Computed values

Compound & Space group & System & Theory & Remark & Result \\
\hline
V6N & P-31m & - & PBEsol & without LO-TO splitting & ω_max(Γ) 696 1/cm \\
Hg2Zn2Se3Te & Pm & - & PET-OMAD-S (machine-learned potential) & - & polycrystalline shear modulus in the Voigt-Reuss-Hill approximation 17.87 GPa; Young's modulus (Voigt–Reuss–Hill average) 48.07 GPa; Voigt-Reuss-Hill Poisson ratio ν_VRH 0.345; aggregate compressional wave velocity VP 3.298 km s⁻¹; transverse sound velocity vt of the polycrystalline aggregate 1.605 km s⁻¹; elastic Debye temperature θD 179.4 K \\
Sc2InY3N6 & P-3m1 & - & PBEsol & - & elastic Debye temperature θD 626.5 K \\
CsPN2 & Fd-3m & - & TASK & - & electron effective mass 0.40 mₑ \\
Ru3Al2Si & P4/mmm & - & HSE06 & - & formation energy per atom -0.9 eV/atom \\
Ir7Rh2 & P-31m & - & AM05 & - & DOS within ~0.2 eV of EF 0.993 states/eV per atom \\
EuCa2Zn2 & Cmmm & - & PBEsol+SOC & - & calculated band gap Eg 0.0 eV \\
PbGe2Si3N8 & R-3m & - & PBEsol & doubtful & static dielectric constant ε0 16 \\
Hf3CN2 & I4/mmm & - & SevenNet-l3i5 (machine-learned potential) & without LO-TO splitting & ω_max(Γ) 591 1/cm \\
CdHg2STe2 & C222 & - & PBEsol & - & volume 28 Å³ per atom \\
V3Mo2 & R-3m & at 3 GPa & AM05 & - & volume 14 Å³ per atom \\
PtPdSn & C2/m & - & PET-OMat-S (machine-learned potential) & - & polycrystalline shear modulus in the Voigt-Reuss-Hill approximation 36.72 GPa; Young's modulus (Voigt–Reuss–Hill average) 100.9 GPa; Voigt-Reuss-Hill Poisson ratio ν_VRH 0.374; aggregate compressional wave velocity VP 3.709 km s⁻¹; transverse sound velocity vt of the polycrystalline aggregate 1.666 km s⁻¹; elastic Debye temperature θD 215.2 K \\
Sr2PtAl2Ga & P-6m2 & - & PBEsol & - & bulk elastic modulus 48 GPa \\
Be2Hg2Zn3Te7 & R3m & - & r²SCAN & - & volume 29 Å³ per atom \\
CuF3 (copper trifluoride) & C2/m & -0.8% biaxial strain in the (001) plane & HSE06+D3(BJ) & - & net magnetization 0.5 μB/atom \\
Sr3SSe2 & P-3m1 & at 2 GPa & r²SCAN & - & (V − V0)/V0 -3.813 % \\
Cu2Al2SeS3 & C2 & +2% uniaxial strain along [010] & SOGGA & - & calculated lowest direct bandgap 1.466 eV \\
MgAl2GeN4 & Pm & - & LDA & - & calculated band gap Eg 2.3 eV \\
RbK2I3 & P-3m1 & - & HSE06 & - & a-axis length 5.123 Å; cell parameter along the c axis 12.56 Å; density 3.166 g/cc; mean nearest-neighbour distance 3.606 Å \\
ZnHfBi & P4/nmm & - & r²SCAN & - & volume 22 Å³ per atom \\
Pt2AsP3 & P21 & - & LAK & doubtful: it includes the strain energy of another functional's geometry & formation energy per atom -0.6 eV/atom \\
AuNi2Zn & I-4m2 & - & PET-OMat-S (machine-learned potential) & without LO-TO splitting & ω_max(Γ) 221 1/cm \\
SnSi11 & Pmm2 & on the lattice of GeSi11 & r²SCANh & - & calculated lowest direct bandgap 0.818 eV \\
HfZrB2 & Amm2 & - & r²SCAN+SOC & doubtful: it includes the strain energy of another functional's geometry & ΔE_mix vs. Cmcm HfB and Cmcm ZrB 4.337 meV per atom \\
SrTaIr2Al & I-4m2 & - & PBEsol & - & ρλ figure of merit for basal-plane transport 15.75 10⁻¹⁶ Ω m²; c-axis resistivity–mean free path product 17.86 10⁻¹⁶ Ω m²; Voigt-Reuss-Hill Poisson ratio ν_VRH 0.368; aggregate compressional wave velocity VP 4.088 km s⁻¹; transverse sound velocity vt of the polycrystalline aggregate 1.869 km s⁻¹; elastic Debye temperature θD 232.2 K \\
Al6PAs5 & P-4m2 & - & PET-OMat-S (machine-learned potential) & - & minimum optical phonon frequency ω_min at the Γ point (imaginary modes negative) 64.67 1/cm; Tr(κL)/3 at 300 K 45.81 W/m·K; 300 K lattice thermal conductivity (LTC) transverse to the c axis 50.96 W/m·K; phonon thermal conductivity along the c-axis at 300 K 35.50 W/m·K; average lattice thermal conductivity of the isotopically pure crystal at 300 K 45.81 W/m·K \\
CaMgGe3 & Pmn21 & - & PET-MAD-S 1.6 (machine-learned potential) & - & minimum optical phonon frequency ω_min at the Γ point (imaginary modes negative) 21.52 1/cm \\
CaHe2TiF6 & Fm-3m & - & HSE06+BSE & - & lowest direct exciton binding energy 3.688 eV; lowest dipole-allowed exciton energy 4.673 eV; refractive index at λ = 589 nm from the Bethe–Salpeter equation 1.565 \\
Sn3Se4 & C2/m & - & HSE06 & - & DOS within ~0.2 eV of EF 0.335 states/eV per atom \\
CdZn3Te4 & P-4m2 & -0.8% biaxial strain in the (001) plane & HSE06 & - & calculated band gap Eg 2.0 eV \\
SnHg3Se2Te2 & Fmm2 & - & rSCAN & doubtful: it includes the strain energy of another functional's geometry & formation energy per atom -0.2 eV/atom \\
MgInAlSeS3 & P1 & - & PBEsol & - & mean high-frequency relative permittivity 5.340; orientationally averaged refractive index in the long-wavelength limit 2.311 \\